| Formula | Space group | System | Functional | Calculated min. direct gap [eV] |
|---|---|---|---|---|
| GaAlNP | R3m | at 5 GPa | PBE0 | 0.935 |